formula, system, functional, Cu-Cu bond length (min) [Å], max. Cu-Cu bond distance [Å], substrate–adsorbate bond distance d(Cu–Cl) [Å]
bare Cu(100), "surface Cu atom (bonded to 8 Cu, and to Cl of the adsorbate; 0.1 Å above the adsorbate-free surface's top heavy atom) beside intact adsorbed SiMe3Cl, coverage 0.99 per nm²", r²SCAN+rVV10, 2.52, 2.55, 2.55